YScTa2O8 (space group I-4, tetragonal), lattice parameters set to YLuTa2O8 values / HSE / calculated bandgap: 5.5 eV
HfZr5N5 (space group C2/m) / GGA-PBEsol / calculated bandgap: 0.0 eV
Cs2Hg2Te3 (space group C2/m, monoclinic) / rSCAN / calculated bandgap: 0.4 eV
MnPd5 (space group Amm2, orthorhombic), uniaxial strain ε = -1.5% along [100] / PBEsol+DMFT / calculated bandgap: 0.0 eV
Ti2Ag3 (space group I4/mmm, tetragonal), pressurized to 10 GPa / rMS-RPBEl / calculated bandgap: 0.0 eV
NiSe2 (space group Pa-3, cubic) / rVV10 / calculated bandgap: 0.0 eV
Zr3FeCu (space group Fmmm) / r²SCAN / calculated bandgap: 0.0 eV
ordered Ca0.5Ba0.5InCl3 (space group R3, rhombohedral), lattice parameters set to CaIn2PbCl6 values / MS2 / calculated bandgap: 3.7 eV
BiSeBr (space group P6_3mc, hexagonal) / LDA / calculated bandgap: 1.1 eV; vs experiment: BiSeBr (Pnma): optical gap 1.54 eV (light polarised E perpendicular to c)
Ba3AlO4F (space group I4/mcm, tetragonal) / r²SCANh / calculated bandgap: 5.3 eV
Cd5HgSe3Te3 (space group P3m1, trigonal) / r²SCAN / calculated bandgap: 0.2 eV
Ba4ZrTaRu2O12 (space group R-3m, rhombohedral), +1% isotropic strain within the (0001) plane / HSE / calculated bandgap: 0.0 eV